* CoCrSb4 in P2/m, monoclinic: GGA-PBEsol mean distance between the chromium site and the 6 closest atoms 2.642 Å
* CrN5Nb4 in C2/m, monoclinic: GGA-PBE mean distance between the chromium site and the 6 closest atoms 2.112 Å
* CCr2N3Ta2 in C2/m, monoclinic: GGA-PBEsol mean distance between the chromium site and the 6 closest atoms 2.085 Å
* CaCl5Cr in C2/c, monoclinic: GGA-PBEsol mean distance between the chromium site and the 6 closest atoms 2.324 Å
* TaCr5N6 in C2/m: DFT-LDA mean distance between the chromium site and the 6 closest atoms 2.015 Å